{"compound": "PF* → F* + P* on Pt(111)", "method": "harmonic transition-state theory on rev-vdW-DF2", "remark": "this method missed its lab check on barriers", "log10 of the forward rate coefficient in s⁻¹ at 200 °C": -0.9, "log10 of the forward rate coefficient in s⁻¹ at 300 °C": 1.6, "log10 of the forward rate coefficient in s⁻¹ at 400 °C": 3.3, "log₁₀(k_−1/s⁻¹), reverse step, per site with θ = 1 for each reacting adsorbate, T = 300 °C": 11.2}
{"compound": "the gas-phase reaction Mo(N(CH3)2)4 + Si(OH)(NH2)3 → Mo(OSi(NH2)3)(N(CH3)2)3 + HN(CH3)2", "system": "second reactant: a molecular model of a silanol on nitride; surface modeled: silicon nitride", "method": "ωB97X-D3(BJ)", "first reactant's reacting Mo–N bond length [Å]": 1.93, "Mayer bond order of the first reactant's reacting molybdenum–nitrogen bond": 0.96, "Hirshfeld partial charge on the Mo atom of the first reactant [e]": 0.64, "internuclear distance of the reacting H–O bond in the second reactant [Å]": 0.96, "Mayer bond order in reactant 2 of the H–O bond involved in the reaction": 0.94}
{"compound": "bilayer of α-In₂Se₃-type In₂S₃, top layer fourfold side down and bottom layer fourfold side up, sliding from AcBbA BcCaB to AcBbA CaAbC stacking", "system": "stacking written from the bottom layer up, anion sites capitalized", "method": "optB86b-vdW", "remark": "not checked against measurements; a layer's own planes slip at some shifts, so it may keep its form only by symmetry", "ideal interlayer shear strength [MPa]": 340}
{"compound": "F-43m ZnTe with [In_Zn] = 1.1×10²¹ cm⁻³ (6.25% of Zn sites)", "system": "neutral dopants in a periodic supercell, lattice constants fixed at the undoped r2SCAN+rVV10 values, without SOC", "method": "HSE06 on r2SCAN geometries", "remark": "not checked against measurements; its carriers are neither clearly free nor bound", "mean energy of the minority-spin In s level in the conduction band (above the valence band edge) [eV]": 2.54, "bottom of the minority-spin In s level in the conduction band (above the valence band edge) [eV]": 2.41, "top of the minority-spin In s level in the conduction band (above the valence band edge) [eV]": 2.59, "filling of the minority-spin In s level in the conduction band [%]": 0.0, "share on In of the minority-spin In s level in the conduction band [%]": 35}
{"compound": "alpha-quartz SiO2", "space_group": "P3221", "system": "N on O's site next to S on O's site, charge 0, spin 1/2, about C1 symmetry, nucleus: O with 2 Si at 1.61 to 1.62 Å, 3.12 Å from the atom with the most spin", "method": "HSE", "oxygen-17 hyperfine interaction tensor eigenvalue closest to zero [MHz]": -1.71, "intermediate-magnitude principal value of the ¹⁷O hyperfine tensor [MHz]": -1.79, "¹⁷O A-tensor eigenvalue of largest magnitude [MHz]": -5.15, "core contribution to the ¹⁷O Fermi contact term [MHz]": 0.68}
{"compound": "bixbyite In₂O₃ exposing an adsorbate-free (111) plane", "system": "surface In atom (bonded to 5 O, and to Cl of the adsorbate; 0.9 Å below the adsorbate-free surface's top heavy atom; one of 2 alike) beside reacted TiCl4 (split into Cl3Ti (on In and O) and Cl (on In)), coverage 0.56 × 10¹⁴ cm⁻²", "method": "HSE06 ΔSCF on r2SCAN+rVV10 geometries", "remark": "its lab check passed, but had no case like this; other products may be lower", "In 3d5/2 relative binding energy (substrate line set to zero) [eV]": 0.31}
{"compound": "non-crystalline In–Ga–Zn oxide with [In]:[Ga]:[Zn] = 3:2:1", "system": "O atom (of a hydroxyl; neighbours Ga at 1.96 Å (which has 5 O), Ga at 1.98 Å (3 O), In at 2.42 Å (5 O); H at 1.019 Å; 1.02 Å from the defect) at interstitial H (charge -1; as a hydroxyl; nearest metals Ga at 2.3 Å, In at 2.5 Å, Ga at 2.5 Å, In at 2.6 Å and In at 2.9 Å)", "method": "HSE06 ΔSCF on r2SCAN geometries", "remark": "a learned potential made the glass; metals trap two of the electrons, and in HSE06 such forms are almost never as stable as charge +1; includes a lasting rearrangement of the glass; without the cell's charged background, about 0.2 eV higher per unit of positive charge", "core-electron binding energy shift ΔCEBE of O 1s from the O mean in the defect-free film [eV]": 1.32}
{"compound": "a Se vacancy near the interface of amorphous Al2O3 on monolayer WSe2", "system": "1.6 Å into the monolayer WSe2 from interface 1, at a site bonded to 3 W, Fermi level at the VBM of monolayer WSe2, against trigonal Se", "method": "HISS", "remark": "one site in one model; not checked against measurements", "E_f (q = -1) [eV]": 4.42}
{"compound": "amorphous In-Ga mixed oxide with a molar In-to-Ga ratio of 1:5", "system": "O atom (bonded to 3 Ga at 1.86 to 1.89 Å), sample 4, generated by quenching, no defect introduced", "method": "LAK on r2SCAN geometries", "remark": "such values missed their lab check; a learned potential made the glass", "C_Q (e²qQ/h) of ¹⁷O [MHz]": 5.19}
{"compound": "Cu(111) (clean surface)", "system": "C atom (bonded to 3 H and O; one of 3 alike) of intact adsorbed SiPh(OMe)3, coverage 0.67 × 10¹⁴ cm⁻²", "method": "RPBE ΔSCF on r2SCAN+rVV10 geometries", "remark": "not checked against measurements", "core-level C 1s binding-energy shift (relative to C bonded to 3 H and O in gaseous SiPh(OMe)3, after adding the adsorbate-free surface's work function) [eV]": -0.82}
{"compound": "reaction PtCl2(CO)2* → PtCl2(CO)* + CO* on Si-terminated PtSi(011) (axes b < a < c) precovered with 5.7 I per nm²", "system": "surface cell area 1.58 nm²", "method": "RPBE//rev-vdW-DF2", "remark": "the surface itself rearranges; it may split as it lands; the layer rearranges into a higher form than its reference, and a lower one may exist; getting through the layer probably has a higher barrier; only an estimate, as no saddle converged; the reactant is unbound in this method, so this means little", "transition-state energy relative to the adsorbed reactant [eV]": 2.75}
{"compound": "the reaction CH3CH2OH* → CH3CH2O* + H* on Ru(0001) precovered with 1.9 chd per nm²", "system": "1.59 nm² cell, chd: 1,3-cyclohexadiene", "method": "harmonic transition-state theory on optB88-vdW//rev-vdW-DF2", "remark": "the same calculation in rev-vdW-DF2 missed its lab check on clean surfaces' barriers", "log10 of the forward rate coefficient in s⁻¹ at 200 °C": 8.5, "log10 of the forward rate coefficient in s⁻¹ at 300 °C": 9.2, "log10 of the forward rate coefficient in s⁻¹ at 400 °C": 9.8, "log₁₀(k_−1/s⁻¹), reverse step, per site with θ = 1 for each reacting adsorbate, T = 300 °C": 3.7}
{"compound": "surface-fluorinated (1̄11)-oriented monoclinic HfO₂ (fluorine areal density 18.3 nm⁻²)", "system": "surface O atom (bonded to 3 Hf; 3.2 Å below the adsorbate-free surface's top heavy atom; one of 3 alike) beside intact adsorbed HfCp(NMe2)3, coverage 0.76 × 10¹⁴ cm⁻²", "method": "r2SCAN on r2SCAN+rVV10 geometries", "remark": "the surface is metastable, as it has a lower form; a bond of the surface opens", "ground-state Bader charge of O [e]": -1.29, "final-state partial charge on O from Bader analysis, including the charge of the core hole [e]": -0.78, "peak-to-peak variation of the initial-state oxygen 1s shift among like atoms [eV]": 0.26}
{"compound": "chlorine-passivated Si₀.₅Ge₀.₅(100)-2×1 surface with a single Cl bonded to every dimer atom", "system": "etch step (*Si)SiCl3 + *Ge-Cl → *Si-*Ge + SiCl4(g), where the two that stay were already bonded before the step (SiCl4 leaving, with a neighbour's Cl; once the site has reacted with 2 HCl), 1.22 nm² cell, at the silicon atom that initially has bonds of 2.04, 2.04 and 2.04 Å to chlorine and 2.38 Å to silicon and loses the 2.38 Å bond", "method": "HSE06-D3(BJ)//r2SCAN+rVV10", "remark": "r2SCAN+rVV10 missed its lab check on barriers; includes the strain of a crowded layer; one random arrangement of the alloy", "Ea [eV]": 1.42}
{"compound": "4H-silicon carbide", "system": "defect pair of Ga incorporated on the Si sublattice and Mg incorporated on the Si sublattice (Ga_{Si}–Mg_{Si}), minimum-energy configuration at every charge state", "method": "HSE", "remark": "the spin is unsure; the pair may not be bound; its two charges lie on unlike sites or axes; not checked against measurements", "CTL (-1/-2) referenced to the valence band edge, cell volume changed hydrostatically by -1.5% [eV]": 1.190, "CTL (-1/-2) referenced to the valence band edge, cell volume changed hydrostatically by +1.5% [eV]": 1.166, "(-1/-2) charge transition level above the VBM at -2% biaxial strain in the (001) plane [eV]": 1.316, "(-1/-2) charge transition level above the VBM at +2% biaxial strain in the (001) plane [eV]": 0.962, "Fermi level above EV at which the stable charge state changes between -1 and -2, for the lowest-energy defect orientation at -1% strain under uniaxial stress along [100] [eV]": 1.159, "Fermi level above EV at which the stable charge state changes between -1 and -2, for the lowest-energy defect orientation at +1% strain under uniaxial stress along [100] [eV]": 1.120}
{"compound": "gaseous Sn(acac)2", "system": "name: bis(acetylacetonato)tin", "method": "G0W0@ωB97X-D3(BJ)//ωB97X-D3(BJ)", "remark": "not checked against measurements", "electron binding energy of occupied level 2, numbered downward from the highest with degenerate levels taken together [eV]": 8.7, "electron binding energy of occupied level 3, numbered downward from the highest with degenerate levels taken together [eV]": 9.7, "electron binding energy of occupied level 4, numbered downward from the highest with degenerate levels taken together [eV]": 11.0, "electron binding energy of occupied level 5, numbered downward from the highest with degenerate levels taken together [eV]": 11.7, "electron binding energy of occupied level 6, numbered downward from the highest with degenerate levels taken together [eV]": 12.3, "electron binding energy of occupied level 7, numbered downward from the highest with degenerate levels taken together [eV]": 12.6}
{"compound": "amorphous In-Zn mixed oxide with a molar In-to-Zn ratio of 1:3", "system": "O atom (bonded to 2 In and 2 Zn; to 2 In and 1 Zn without the defect; 2.88 Å from the defect) at interstitial H (charge -1; as H on metal; nearest metals In at 1.8 Å, Zn at 2.5 Å, Zn at 2.6 Å, Zn at 2.7 Å and Zn at 3.2 Å)", "method": "r²SCAN", "remark": "not checked against measurements; a learned potential made the glass; usually not the lowest form at this charge; without the cell's charged background, about 0.2 eV higher per unit of positive charge; with the core hole its sign may differ", "ΔEB(O 1s, initial state) with respect to the pristine-film O average [eV]": -0.35, "initial-state ΔBE(O 1s) vs. the same atom without the defect [eV]": -0.03}
{"compound": "elementary step MoO₂Br₂* → MoOBr₂* + O* on CH₃-covered Mo(321) with 7.2 preadsorbed CH₃ per nm²", "system": "surface cell area 1.11 nm²", "method": "r2SCAN+rVV10//rev-vdW-DF2", "remark": "the same calculation in rev-vdW-DF2 missed its lab check on clean surfaces' barriers; the barrier may be too high, as the path starts above the reactants' lowest state; the layer rearranges into a higher form than its reference, and a lower one may exist; the search may have missed a lower arrangement of the layer", "transition-state energy referenced to the vapor-phase reactant [eV]": -3.26, "change in apparent activation energy relative to the clean surface, both measured from the gas phase [eV]": 3.70}
{"compound": "monoclinic zirconium dioxide", "system": "defect pair of F incorporated on the O sublattice and Sr incorporated on the Zr sublattice (F_{O}–Sr_{Zr}), charge 0, spin 1/2, on the O site with 3 Zr at a mean 2.09 Å, about C1 symmetry, nucleus: Zr with 7 O at 2.03 to 2.44 Å, 2.05 Å from the atom with the most spin", "method": "r2SCAN on HSE06 geometries", "remark": "this charge is never the stable one; the isotropic part is numerically unsure by about 3 MHz; the isotropic part lacks core polarization; in a test radical the isotropic part was over 25% off the all-electron value", "⁹¹Zr Fermi contact term A_iso [MHz]": 12.6}
{"compound": "β-Si₃N₄(0001) with 6.0 NH₂/nm² and 6.0 NH/nm²", "system": "band of the N-H stretch of hydrogen-bonded NH2 bonded to Hf and Si (one mode per cell) at the reacting site before the step N-HfCl3* + NH3 → N-HfCl2(NH2)* + HCl (earlier: HfCl4 binds at N-H and loses Cl as HCl), cell area 1.5 nm²", "method": "r2SCAN+rVV10", "remark": "not checked against measurements", "IR band intensity per simulation cell (electric field along the surface normal) [km/mol]": 30}
{"compound": "diffusion of B on interstitial sites along the (011) twin boundary in TiSi₂ of C54 type", "system": "with a the shortest axis and c the longest", "method": "RPBE", "remark": "not checked against measurements", "E_seg relative to the same defect in bulk TiSi₂ (negative = bound) [eV]": -0.09}
{"compound": "the reaction Si3H8* → SiH3SiHSiH3* + H* on Ru/Si-terminated CsCl-type RuSi(110) precovered with 7.2 Cl per nm²", "system": "0.97 nm² cell", "method": "harmonic transition-state theory on optB88-vdW//rev-vdW-DF2", "remark": "the same calculation in rev-vdW-DF2 missed its lab check on clean surfaces' barriers; the surface itself rearranges; the layer rearranges into a higher form than its reference, and a lower one may exist; it may split as it lands; the barrier may be too high, as the path starts above the reactants' lowest state", "log10 of the forward rate coefficient in s⁻¹ at 200 °C": 3.3, "log10 of the forward rate coefficient in s⁻¹ at 300 °C": 5.1, "log10 of the forward rate coefficient in s⁻¹ at 400 °C": 6.3}
{"compound": "the gas-phase oxidative addition Ru(C6H6) + CH4 → RuH(C6H6)(CH3)", "method": "r2SCAN-D4//ωB97X-D3(BJ) (ωB97X-V for some structures)", "remark": "the same calculation in ωB97M-V missed its lab check on activation energies; spin-contaminated; a lower saddle may exist; a far lower saddle may exist", "ΔHTS (298 K, singlet, step 2 of 2, vs. separated reactants) [kJ/mol]": 0.3}
{"compound": "amorphous In-Zn oxide (In:Zn = 1:2)", "system": "O atom (bonded to 1 In and 3 Zn; 2.86 Å from the defect) at an O vacancy holding two H (charge +2; as one H on metal and a hydroxyl; the missing O was bonded to 2 In and 1 Zn; nearest metals Zn at 1.9 Å, In at 2.0 Å, In at 2.0 Å, In at 3.2 Å and Zn at 3.9 Å)", "method": "r²SCAN", "remark": "not checked against measurements; a learned potential made the glass; without the cell's charged background, about 0.2 eV higher per unit of positive charge; with the core hole its sign may differ", "ΔEB(O 1s, initial state) with respect to the pristine-film O average [eV]": -0.44, "initial-state ΔBE(O 1s) vs. the same atom without the defect [eV]": 0.08}